First-principles data

r²SCAN gives the W vacancy in 2H-WSe2 (2H structure, lattice parameters fixed at measured values, net charge 0) (remark: the ground state's spin is unsure) an average Bader charge of 6 Se atoms 2.5 Å from the defect center of -0.47 e, an average Bader charge of 6 W atoms 3.3 Å from the defect center of 1.17 e and an average Bader charge of 4 Se atoms 4.1 Å from the defect center of -0.54 e.